Computed values

When the oxygen–carbon complex (OC–CSi) in 4H-SiC (4H polytype, charge 0, Cs symmetry, atom: the defect's O, with 3 Si as neighbours) is calculated with r²SCAN, the ωE (stiffest axis, all other atoms clamped) is 511 1/cm, the single-atom vibrational frequency along the axis of intermediate stiffness with all other atoms frozen is 504 1/cm and the Einstein wavenumber along the softest principal axis (all other atoms fixed) is 402 1/cm.